Relaxed structures from a DFT study of Al on Ge's site next to N on O's site in GeO2 (P42/mnm)

They can include metastable forms, forms that only their symmetry keeps from distorting, and reference structures, such as a clean host or a free molecule. Many lattices were held, and may come from another functional. Learned potentials proposed many of the starting structures, and made any amorphous part.

A supercell with the defect (1 Al, 47 Ge, 1 N and 95 O atoms, charge +1, net moment 1 μB), relaxed in HSE06:
144
Lattice="0 8.8233 8.6103 8.8233 0 -8.6103 0 8.8233 -8.6103" pbc="T T T"
O 7.444 7.441 -14.348
O 7.978 5.276 -12.914
Ge 6.622 6.621 -12.866
O 7.962 9.659 -12.913
O 7.465 7.475 -11.461
Ge 4.398 8.83 -11.466
O 5.753 10.174 -11.476
O 7.472 11.859 -11.491
Ge 6.617 11.02 -10.05
O 7.958 14.02 -10.089
O 7.977 5.271 -10.043
Ge 6.616 6.609 -10.035
O 5.239 7.955 -10.043
O 3.56 9.697 -10.04
O 7.972 9.678 -10.046
O 5.288 12.41 -10.043
O 7.472 3.067 -8.6
Ge 4.429 4.381 -8.584
O 5.763 5.75 -8.613
O 2.987 7.485 -8.648
O 7.463 7.477 -8.619
Ge 4.401 8.829 -8.616
O 5.758 10.183 -8.615
O 7.47 11.88 -8.614
Ge 8.82 13.199 -8.628
O 5.887 14.697 -8.62
Ge 6.619 2.202 -7.161
O 5.261 3.544 -7.16
O 3.548 5.269 -7.185
O 7.976 5.274 -7.181
Ge 6.611 6.617 -7.197
Ge 2.156 6.66 -7.17
O 0.852 8.009 -7.157
O 5.24 7.963 -7.195
O 3.552 9.681 -7.183
O 7.974 9.683 -7.186
Ge 2.22 11.048 -7.171
Ge 6.618 11.03 -7.182
O 5.285 12.428 -7.186
O 7.973 14.136 -7.197
O 7.931 0.872 -7.121
Ge 6.525 15.325 -7.045
O 5.757 5.756 -5.769
O 7.462 7.479 -5.78
Ge 4.4 8.824 -5.751
O 5.752 10.193 -5.759
O 7.457 11.917 -5.757
O 5.745 1.35 -5.723
O 3.05 3.048 -5.738
O 7.459 3.07 -5.729
Ge 4.388 4.413 -5.743
Ge 8.817 4.412 -5.746
O 1.348 5.76 -5.738
O 3.055 7.47 -5.742
Ge 0.002 8.817 -5.739
O 1.357 10.188 -5.74
O 3.061 11.891 -5.742
Ge 4.365 13.223 -5.731
O 5.726 14.546 -5.661
Ge 6.606 6.611 -4.371
O 7.956 9.728 -4.359
Ge 6.61 2.199 -4.306
O 5.254 3.556 -4.307
O 3.553 5.266 -4.305
O 7.977 5.263 -4.317
Ge 2.209 6.622 -4.302
O 0.846 7.96 -4.298
O 5.25 7.968 -4.335
O 3.558 9.682 -4.312
Ge 2.203 11.014 -4.301
Ge 6.6 11.058 -4.323
O 0.864 12.376 -4.313
O 5.245 12.372 -4.314
O 3.542 14.092 -4.281
O 5.243 16.775 -4.283
O 7.429 7.508 -3.003
O 3.051 3.058 -2.871
Ge 0.001 4.416 -2.87
Ge 4.416 4.412 -2.88
O 1.368 5.76 -2.865
O 5.767 5.761 -2.912
O 3.075 7.474 -2.868
Ge 0.005 8.825 -2.87
Ge 4.432 8.826 -2.884
Ge 8.705 8.901 -2.916
O 1.357 10.165 -2.868
O 5.77 10.181 -2.889
O 3.064 11.872 -2.869
O 7.454 11.914 -2.889
Ge 0.001 13.194 -2.889
Ge 4.425 13.203 -2.877
O 1.344 14.574 -2.853
O 5.764 14.572 -2.854
O 2.972 16.318 -2.814
Ge 6.657 6.605 -1.546
Ge 2.215 2.234 -1.435
O 0.854 3.561 -1.437
O 3.599 5.288 -1.431
Ge 2.215 6.628 -1.434
O 0.857 7.969 -1.434
O 5.328 7.98 -1.44
O 3.578 9.665 -1.44
O 7.972 9.751 -1.444
Ge 2.219 11.009 -1.433
Ge 6.624 11.041 -1.441
O 0.868 12.357 -1.442
O 5.269 12.366 -1.43
O 3.592 14.044 -1.429
Ge 2.282 15.288 -1.421
O 0.433 16.61 -1.312
N 8.068 7.529 -0.581
O 1.405 1.4 -0.005
O 3.078 3.09 0.002
Ge 0 4.417 0.001
Ge 4.401 4.4 -0.006
O 1.372 5.764 0
O 3.083 7.475 0
Ge 0.001 8.824 -0.007
Ge 4.437 8.819 -0.009
O 1.364 10.164 0.003
O 5.771 10.174 0.003
O 3.067 11.867 0.006
O 1.349 14.552 -0.002
Al 0.058 0.269 0.114
O 0.861 3.565 1.436
O 3.596 5.302 1.428
Ge 2.209 6.629 1.435
O 0.857 7.967 1.426
O 5.332 7.957 1.427
O 3.579 9.654 1.437
Ge 2.212 11.017 1.436
O 0.838 12.379 1.433
Ge -0.001 8.819 2.848
O 1.36 5.77 2.872
O 3.064 7.476 2.881
Ge 4.418 8.825 2.882
O 1.355 10.162 2.865
Ge 0.011 13.239 2.872
Ge 2.178 6.632 4.318
O 0.822 7.987 4.319
O 3.543 9.664 4.319
Ge 2.194 11.01 4.309
O 0.849 12.366 4.309
O 1.347 10.127 5.771
